formula; symmetry; theory; result; observed
hexagonal MgPd3; P6_3/mmc; r2SCAN; volume 15.3 Å³ per atom; -
tetragonal Cs2PdBr4; P4_2/mnm; r2SCAN+rVV10; "density 4.10 g/cm³; energy above competing phases 26 meV/atom; cohesive energy 3.06 eV/atom"; -
C40 CrSi2; -; r2SCAN; formation energy -0.25 eV per atom; formation enthalpy -23.1 kcal/mol (298 K)
orthorhombic NaLiMoO4; Pnma; r2SCAN; electronic permittivity by r2SCAN 2.76; -